DFT results

clean NiSi(010) (Pnma setting, b the shortest axis), F atom (bonded to Si of the surface) of reacted SiF2 (split into FSi (on Ni and Si) and F (on Si)), areal coverage of 0.89 per square nanometer
functional: r2SCAN on r2SCAN+rVV10 geometries
remark: the thin slab distorts; the surface is metastable, as it has a lower form; other products may be lower
Bader charge of F (ground state): -0.87 e
Bader charge of F (with the core hole, counting its charge): -0.09 e
adsorbate's gain of Bader electrons with the core hole (which overstates the charge transfer): 0.31

H⁺ fragment ion production via e⁻ + HC₃N → NCCC + H⁺ + 2e⁻ in the gas phase, parent molecule: cyanoacetylene
functional: CCSD(T)//ωB97X-D3(BJ)
thermochemical threshold energy at 0 K: 19.40 eV

the gas-phase dissociative electron attachment e⁻ + Si(OH)(OEt)2 → Si(OEt)2⁻ + OH
functional: PBE0-D3(BJ)//ωB97X-D3(BJ)
remark: not checked against measurements
thermochemical threshold energy at 0 K: 3.48 eV

O at an interstitial site in amorphous In-Ga-Zn oxide (In:Ga:Zn = 2:1:2 at. ratio), charge -2, as an oxide ion, with O bonded to Zn at 2.02 Å, Zn at 2.06 Å, In at 2.13 Å, In at 2.25 Å
functional: r²SCAN
remark: a learned potential made the glass
highest harmonic wavenumber of the defect's atoms, with the host held: 509 cm-1
Bader charge of that O: -1.29 e

diamond cubic Si (Fd-3m), Al on Si's site next to Au on Si's site, net spin 2 μB at charge 0 and 1 μB at charge -1
functional: r2SCAN + one-dimensional multiphonon theory with HSE06 coupling
remark: the spin is unsure; a lower electronic state was found; from an extrapolated curve; other routes probably dominate; such values missed their lab check badly, and real capture can be far faster
direct multiphonon capture cross-section at 300 K (electron capture at charge 0): 1.4e-21 cm²
direct multiphonon capture cross-section at 300 K (hole capture at charge -1): 1.9e-16 cm²

pristine Ir(111), Cl atom (bonded to 3 Ir of the surface) of reacted WOCl4 (split into Cl3OW (on Ir) and Cl (on Ir)), areal coverage of 0.98 per square nanometer
functional: r2SCAN on r2SCAN+rVV10 geometries
remark: other products may be lower
Bader charge of Cl (ground state): -0.35 e
Bader charge of Cl (with the core hole, counting its charge): 0.02 e
adsorbate's gain of Bader electrons with the core hole (which overstates the charge transfer): 0.68

amorphous mixed oxide of indium, gallium and zinc in the atomic proportions 2:1:1, O atom (bonded to 3 In and 1 Ga at 1.94 to 2.27 Å), sample 6, generated by quenching, no defect introduced
functional: LAK on r2SCAN geometries
remark: such values missed their lab check; a learned potential made the glass
quadrupole coupling C_Q of ¹⁷O: -2.27 MHz

zinc-blende Si₀.₅Ge₀.₅, interstitial Hf atom (Hfᵢ), ordered alloy, lowest-energy configuration along the migration path
functional: HSE06
remark: not checked against measurements
lowest principal value of the elastic dipole (positive if it expands the crystal) (charge 0): 6.9 eV
middle principal value of the elastic dipole (positive if it expands the crystal) (charge 0): 8.1 eV
highest principal value of the elastic dipole (positive if it expands the crystal) (charge 0): 8.1 eV